DFT results

Calculations on a regular Si-Si bond with added H and OH near the interface of SiO2 on Si0.75Ge0.25(001) strained to Si (located in Si₀.₇₅Ge₀.₂₅, interface 1 at a distance of 1.6 Å) with r2SCAN (remark: one site in one model; shallow levels aren't counted; a lower structure may be missing; its depth differs with its charge) yield a stable charge state q for E_F anywhere in the Si₀.₇₅Ge₀.₂₅ band gap of 0.00 e.
With HISS, we obtain for Ga on Si's site near the interface of pseudomorphic Si0.75Ge0.25 on Si(001) (Si₀.₇₅Ge₀.₂₅ side of interface 1, depth 2.1 Å, 4 Si first neighbours) (remark: one site in one model; shallow levels aren't counted) a stable charge state q for E_F anywhere in the Si₀.₇₅Ge₀.₂₅ band gap of -1 e.